Computed values

hybrid DFT (HSE06) gives BaLa2N2O2Sr (space group R3m) (superlattice, 1/1 stacking) a mean atomic volume of 18.9 Å³ per atom.
DFT (LDA) gives ordered Mo0.5W0.5O3 (space group P3) (superlattice, 1/1 stacking) (remark: doubtful: it includes the strain energy of another functional's geometry) a formation energy from the elements of -2.36 eV per atom.